DFT results

## Nb2W8Mo in C2/m, (001) surface, 6.8 Å film
HSE06 hybrid DFT results
remark: doubtful: it includes the strain energy of another functional's geometry
specific surface energy: 3.95 J/m²